Calculated properties

Crystal	Space group	Functional	Remark	Formation energy from the elements [eV atom⁻¹]
Y2Pt2Sn	Immm, orthorhombic	MACE-MPA-0 (machine-learned potential)	-	-1.09
RuCoAl2	Cmmm, orthorhombic	HSE06 hybrid DFT	doubtful: it includes the strain energy of another functional's geometry	-0.67
GaAl3P3As	Amm2, orthorhombic	GGA-PBEsol	-	-0.50
TiRuNiZn	Pmmm, orthorhombic	r2SCAN meta-GGA	-	-0.47
Sr2Pd2Au2SiGe3	C2, monoclinic	vdW-DF	doubtful: it includes the strain energy of another functional's geometry	-0.54
TaHfWMo	F-43m, cubic	MS2	-	0.00
In3Ga2P5	Imm2, orthorhombic	DFT-LDA	doubtful: it includes the strain energy of another functional's geometry	-0.28
InGaBSb3	Imm2, orthorhombic	PET-MAD-S 1.6 (machine-learned potential)	-	0.12
Sr2Ca2SiGeO8	C2, monoclinic	vdW-DF-cx	doubtful: it includes the strain energy of another functional's geometry	-2.94
SrCa2Te3	P-3m1	OFR2	-	-1.81
LuAuTe2	R-3m	r2SCAN meta-GGA	-	-0.90
InB4P5	R3m, rhombohedral	r2SCAN meta-GGA	-	-0.24